{"formula": "free-standing (110) slab of tetragonal (P42/nmc) HfO2 with 6 cation layers", "case": "ε∥ = -3% (biaxial), both faces clean, (hkl) in the 3.6 × 3.6 × 5.2 Å setting", "xc": "HSE06 on r2SCAN+rVV10 geometries", "remark": "not checked against measurements; it may have no barrier to the lower form; only metastable", "surface energy σ (mean of both faces, relative to the equally strained crystal) [J m-2]": 1.61, "ΔE vs. unstrained bulk m-phase (P21/c) [meV per cation]": 665.4, "magnitude of the vacuum-level offset between the two faces [eV]": 0.01}
{"formula": "a free-standing (011) film of 8 cation layers cut from polar orthorhombic (Pca21) Hf0.5Zr0.5O2", "case": "polar axis c, Hf and Zr in alternate planes, with 1 × (O replaced by N on the positive face and O replaced by F on the negative face) per 37 Å² cell", "xc": "r2SCAN on r2SCAN+rVV10 geometries", "remark": "not checked against measurements", "surface energy σ (mean of both faces, relative to the crystal and free HF and NH3 and H2O at 0 K) [J m-2]": 1.79, "energy relative to the bulk monoclinic (P21/c) phase and free HF and NH3 and H2O at 0 K [meV per cation]": 578.0, "total energy of the corresponding bulk phase relative to the bulk m-phase (P21/c) [meV per cation]": 54.6, "vacuum level of the positively polarized surface relative to the negatively polarized surface [eV]": -0.18}
{"formula": "m-ZrO2 (001) slab in vacuum (P21/c, 6 cation layers)", "case": "NH3 adsorbed on both faces, 1 per 27 Å² on each", "xc": "r2SCAN+rVV10", "remark": "not checked against measurements", "surface energy σ (mean of both faces, relative to the crystal and free NH3 at 0 K) [J m-2]": 0.92, "energy with respect to the bulk monoclinic (P21/c) phase and isolated NH3 at 0 K [meV per cation]": 257.7, "ΔE_ads per NH3 vs. the bare slab (exothermic if negative) [eV]": -1.512}